crystal  functional  interfacial energy [J m-2]
NiSi₂/Si (001) Schottky contact, with interfacial Er  DFT (r2SCAN)  0.19
AuCu/AlSb (110) Schottky contact  DFT (r2SCAN)  0.49